First-principles data

## ZrMo₂N₃ (#182)
DFT-LDA results
calculated band gap: 0.00 eV

## dhcp aluminium (#194)
r2SCAN meta-GGA results
density of states within about 0.4 eV of the Fermi level: 0.338 states/eV per atom